When platinum sesquisulfide (Pt2S3) (space group C2/m, monoclinic) (element: S) is calculated with r²SCAN+D4, the surface V_S formation energy is 1.12 eV.
When GaIn2BiS6 (space group P2_1/m, monoclinic) is calculated with r²SCAN+rVV10, the surface V_S formation energy is 1.96 eV.
When germanium disulfide (GeS2) (space group P4_2/nmc, tetragonal) is calculated with r²SCAN+rVV10, the surface V_S formation energy is 1.76 eV.
When LaSbS3 (space group P2_1/c, monoclinic) is calculated with r²SCAN+D4, the surface V_S formation energy is 1.82 eV.